A C atom (in a molecule with no bond to the surface; bonded to 3 H and C) of intact adsorbed acetic acid on (101) face of alpha-cristobalite SiO₂ carrying 4.9 hydroxyls per square nanometre as single silanols (surface coverage 0.61 nm⁻²) was studied in r2SCAN ΔSCF on r2SCAN+rVV10 geometries (remark: not checked against measurements), where its C 1s binding energy shift relative to C bonded to 3 H and C in gas-phase AcOH equals -0.12 eV, its initial-state contribution to the C 1s core-level shift relative to C bonded to 3 H and C in gas-phase AcOH equals 0.55 eV and its ΔBE_final-state(C 1s) vs. C bonded to 3 H and C in AcOH(g) equals -0.67 eV.

An In atom (bonded to 6 O; 2.60 Å from the defect) at interstitial H (charge +1; as a hydroxyl; nearest metals In at 2.6 Å, In at 2.7 Å, Ga at 3.0 Å, Ga at 3.0 Å and Zn at 3.4 Å) in InGaZnO₄ with an amorphous structure was studied in DFT (r2SCAN) (remark: not checked against measurements; a learned potential made the glass; without the cell's charged background, about 0.2 eV higher per unit of positive charge; with the core hole its sign may differ), where its initial-state In 1s core-level binding energy shift relative to the In average in the defect-free film equals -0.28 eV and its initial-state indium 1s core-electron binding energy minus that of the same atom without the defect equals -0.11 eV.